At the HSE level, monoclinic Fe2Pt3Pd2 [No. 12] (same cell size and shape as Fe2Pt3Ni2) shows a mean density of states in a window of roughly ±0.2 eV centred on E_F of 0.484 states/eV per atom, a spin polarisation in the vicinity of the Fermi level of -45.17 % and a maximum local spin moment of 3.523 μB.
At the PET-OMat-S (machine-learned potential) level, orthorhombic NbV2P [No. 63] (biaxial ε_∥ = -2%, (001) plane) shows a strain energy E_s of 12.11 meV/atom and a direction-averaged in-plane stress σ_ip (positive for tension) of -7.142 GPa.
According to HSE, rhombohedral HfTi2Cr2N5 [No. 160] (biaxial ε_∥ = +0.8%, (0001) plane) has a calculated electronic band gap of 0.00 eV.
At the r²SCAN level, hexagonal Ti4CrAlN2 [No. 187] (remark: doubtful) shows a formation energy from the elements of -1.10 eV/atom.
At the GGA-PBEsol level, tetragonal BaCuTeF [No. 129] shows an atomic volume of 22.0 A^3/atom.
At the r²SCAN level, tetragonal TiAu2Ga [No. 123] shows a mean density of states in a window of roughly ±0.2 eV centred on E_F of 0.525 states/eV per atom, a mean Fermi velocity ⟨v_F⟩ of 5.843 10⁵ m/s, a spin polarisation in the vicinity of the Fermi level of 7.12 % and a maximum local spin moment of 0.866 μB.
According to HSE, Si3GeC6 [Cm] (-2.4% uniaxial strain along [100]) has a calculated minimum direct energy gap of 2.085 eV and a median optical transition energy of 8.140 eV.
At the EAM (force field) level, tetragonal Co5Ni4 [No. 139] (sheared by +2.25% between the [001] and [110] axes) shows a strain energy E_s of 1.590 meV/atom and a shear stress σ_s of 1.880 GPa.
According to r²SCAN, triclinic BaAg2SnSe3Te [No. 1] has a m_e* of 0.44 mₑ.
At the PET-OMat-S+D3(BJ) (machine-learned potential) level, tetragonal Cd2Hg3Te5 [No. 119] shows an atomic volume of 35.0 A^3/atom.
According to r²SCAN, thortveitite-type scandium pyrogermanate (external pressure of 9 GPa) has a median optical transition energy of 9.687 eV.
At the MS2 level, trigonal Ba3FeSn2O9 [No. 164] shows a magnetic moment of 0.27 μB per atom.
At the SevenNet-l3i5 (machine-learned potential) level, 9R-barium ruthenate (-0.75% uniaxial deformation along [1-100]) shows a strain energy E_s of 0.300 meV/atom and a σ (uniaxial, tension positive) of -0.892 GPa.
At the r2SCAN+D3(BJ) level, orthorhombic tantalum diselenide [No. 42] shows a mean density of states in a window of roughly ±0.2 eV centred on E_F of 0.768 states/eV per atom and a mean Fermi velocity ⟨v_F⟩ of 2.731 10⁵ m/s.
According to mBEEF, CoPtAl2 [P21] (+1.5% uniaxial strain along [100]) has a magnetic moment of 0.26 μB per atom.
When unstrained SiO2 (quartz, P3121) is measured, the refractive index is 1.553 (at 589.3 nm, 293 K). At the DD-RSH-CAM level, alpha-quartz SiO2 [P3221] (+3.6% shear strain between [11-20] and [0001]) shows a photon energy at which the absorption coefficient reaches 10 μm⁻¹ of 12.38 eV, a reflectance (589 nm) of 3.163 %, a n(589 nm) of 1.433, an absorption index k at 589 nm of 0.000, a n(193 nm) of 1.479 and an absorption index k at 193 nm of 0.000.
At the PET-OMat-S (machine-learned potential) level, tetragonal CaCoFeGe2 [No. 119] shows a modulus of rigidity (Hill average) of 53.40 GPa, a Hill Young's modulus E_H of 133.8 GPa, an elastic stiffness coefficient c11 of 174.6 GPa, an elastic stiffness coefficient c12 of 39.55 GPa, an elastic stiffness coefficient c13 of 64.20 GPa and an elastic stiffness coefficient c33 of 128.5 GPa.
According to HSE, Ta4Os2NiPdSn4 [I-4] (+3% biaxial strain in the (001) plane) (remark: doubtful) has a harmonic mean of the directional hole effective masses of 0.992 mₑ.
According to r²SCAN, Fe2Pt6CuAg [Cm] has a magnetic moment of 0.82 μB per atom.
According to r2SCAN+D3(BJ), trigonal TiP2O6F2 [No. 147] (remark: doubtful) has a harmonic mean of the directional hole effective masses of 4.191 mₑ.
At the SevenNet-0 (machine-learned potential) level, tetragonal LuGaH4F2 [No. 139] shows a formation energy from the elements of -1.09 eV/atom.
At the vdW-DF3-opt1 level, triclinic C12H10Cl2ZnN2O4 [No. 2] shows a calculated electronic band gap of 2.20 eV.
According to GGA-PBEsol, monoclinic Pd6PbSb [No. 8] has an atomic volume of 16.2 A^3/atom.
According to HSE, rhombohedral YNiAl4Sn2 [No. 166] has a formation energy from the elements of -0.40 eV/atom.